Calculated properties

At the DD-PBE0 on r2SCAN+rVV10 geometries level, KTaO3 perovskite ((001)-oriented film under -1% biaxial strain, space group P4mm) (remark: not checked against measurements) shows a calculated band gap of 3.86 eV.
According to HSE06 on r2SCAN+rVV10 geometries, Hf0.5Zr0.5O2 (polar orthorhombic Pca2₁) doped with Mg on 3.12% of the cation sublattice and charge-balanced by vacancies on 1.56% of O sites ((111) film, +3% biaxial strain, one Zr16Hf15MgO63 SQS) (remark: not checked against measurements) has a calculated band gap (counting any defect levels) of 5.27 eV.
According to DFT-LDA, rutile TiO2 with 1 Ti replaced by Sn in a supercell of 8 formula units ((001)-oriented film under 0% biaxial strain, space group C2/m) (remark: not checked against measurements) has a calculated band gap of 1.87 eV.
At the r2SCAN+rVV10 level, Hf0.5Zr0.5O2 with the monoclinic P21/c crystal structure (Hf16Zr16O64 SQS supercell, one configuration, matched to the polar phase's (001) plane at -1% biaxial strain, own lowest-energy orientation) (remark: not checked against measurements) shows a calculated band gap of 4.39 eV.
According to r2SCAN meta-GGA, silicon-doped HfO2, monoclinic P21/c polymorph, 6.25% cation-site doping (Hf30Si2O64 SQS supercell, one configuration, matched to the polar phase's (001) plane at +3% biaxial strain, own lowest-energy orientation) (remark: not checked against measurements) has a calculated band gap (counting any defect levels) of 4.65 eV.
According to HSE06 hybrid DFT, wurtzite AlN doped with 41.7% In on the cation sites (fully relaxed, single Al28In20N48 SQS) (remark: this method missed its lab check) has a calculated band gap (counting any defect levels) of 2.90 eV.
According to HSE06 on r2SCAN+rVV10 geometries, monolayer GeSe (SnS type) (relaxed from an initially polar configuration at a biaxial strain of +4%) (remark: not checked against measurements) has a calculated band gap of 2.20 eV.
According to r2SCAN meta-GGA, the tetragonal (P42/nmc) phase of Hf0.5Zr0.5O2 doped with B on 12.5% of cation sites, with 3.12% of the O sites vacant for charge compensation (fully relaxed, single Hf14Zr14B4O62 SQS) (remark: not checked against measurements; the tetragonal cell is distorted, and is tetragonal only on average) has a calculated band gap (counting any defect levels) of 3.66 eV.